Computed values

H-covered Si(001)-(2×1) with rebonded SB step edges, apart from the reacting sites, reaction Si3H8(g) → Si2H5* + SiH3* (dissociative adsorption) at two neighbouring rebonded atoms at a step's foot (bare Si and bare Si), 4.73 nm² cell
functional: transition-state theory on rev-vdW-DF2//r2SCAN+rVV10
remark: r2SCAN+rVV10 missed its lab check on barriers; a barrierless path may exist
log10[k(800 °C)/s⁻¹], starting from the adsorbed state: 11.8
log10[k(1000 °C)/s⁻¹], starting from the adsorbed state: 11.9